First-principles data

With PET-OMAD-S (machine-learned potential), we obtain for an ordered Sc$_{0.8}$Al$_{0.2}$N(100) slab [#12] (9.1-Å-thick slab) a surface energy of 3.42 J/m².

With PET-OMAD-S (machine-learned potential), we obtain for an ordered Zr$_{0.5}$Ti$_{0.5}$Si(100) slab [#11] (10.3-Å-thick slab) a surface energy of 1.89 J/m².

Calculations on a cubic PtK$_{2}$Br$_{6}$(111) slab (17.3-Å-thick slab) with DFT-LDA yield a surface energy of 0.12 J/m².

Calculations on an ordered Mg$_{0.6}$Zn$_{0.4}$O(110) slab [#139] (6.4-Å-thick slab) with WC (remark: doubtful: it includes the strain energy of another functional's geometry) yield a surface energy of 1.07 J/m².

Calculations on a 1T'-TaTe$_{2}$(010) slab (7.2-Å-thick slab) with GGA-PBE (remark: doubtful: it includes the strain energy of another functional's geometry) yield a surface energy of 0.51 J/m².

With SevenNet-0 (machine-learned potential), we obtain for an AlBAsSb(11$\bar{2}$0) slab [#160] (3.9-Å-thick slab) a surface energy of 0.25 J/m².

Calculations on a PtLi$_{2}$Sb(110) slab [#216] (6.7-Å-thick slab) with SevenNet-l3i5 (machine-learned potential) yield a surface energy of 0.52 J/m².

Calculations on the (010) surface of CaPtGa [Pnma] (6.6 Å film) with DFT-LDA (remark: doubtful: it includes the strain energy of another functional's geometry) yield a surface energy of 1.30 J/m².